DFT results

DFT-r2SCAN predicts that $\mathrm{B_{Si}}$–$\mathrm{Ti_{Hf}}$ in hafnon (HfSiO$_{4}$) (charge -1, C2v symmetry) has a mean distance from B to 4 O neighbours (for the defect's B) of 1.502 Å and a net spin moment of 0 μB.